Simulation summary

1. lonsdaleite (carbon), (0001) slab, 10.4 Å film with H-terminated surfaces: PBEsol electron affinity 0.77 eV
2. Bi₃Sb₂AsSe₃Te₆, 2D form: r²SCAN (remark: doubtful) electron affinity 4.83 eV
3. BaSrF2I2, sheet: PBE0@PBE electron affinity 1.55 eV
4. stishovite (SiO2) (P42/mnm), (100) surface, 14.7 Å film: HSE06@PBE electron affinity 3.26 eV; vs experiment: SiO2 (amorphous): electron affinity 0.9 eV (300 K, approximate)
5. CdI2-type hafnium disulfide, 2D form, 3-layer stack: r2SCAN+D3(BJ) electron affinity 5.12 eV
6. hafnium titanate (No. 119), (100) slab, 3.9 Å thick: r²SCAN electron affinity 3.42 eV
7. theta-aluminum oxide (No. 12), (001) slab, 21.9 Å thick: LDA electron affinity 4.10 eV; vs experiment: Al2O3 (phase not stated): electron affinity 1.35 eV
8. hafnium silicate (No. 141), (110) slab, 11.6 Å thick: PBE electron affinity 3.28 eV